When the reaction GaBr* + F* + SiBr4(g) → GaBr2* + SiFBr3(g) at a top Ga atom (originally bonded to 6 F) on six-coordinated surface site of GaF₃(01-12) (2.01 nm² cell) is calculated with rev-vdW-DF2//r2SCAN+rVV10 (remark: not checked against measurements; a state may be metastable), the reaction energy for uptake of the ligand is -0.52 eV.
When a Zn atom (bonded to 4 O; 3.34 Å from the defect) at an O vacancy holding one H (charge -1; as H on metal; the missing O was bonded to 2 In and 2 Zn; nearest metals Zn at 1.8 Å, In at 1.8 Å, Zn at 2.3 Å, In at 2.3 Å and Zn at 3.3 Å) in amorphous indium zinc oxide with an atomic In:Zn ratio of 2:1 is calculated with LAK on r2SCAN geometries (remark: such values missed their lab check; a learned potential made the glass; the structure isn't a minimum in HSE06; it may ionize in a larger cell; metals trap two of the electrons, and in HSE06 such forms are almost never as stable as charge +1; the sign means little, as η is near 1), the ⁶⁷Zn quadrupolar coupling constant C_Q is 22.2 MHz.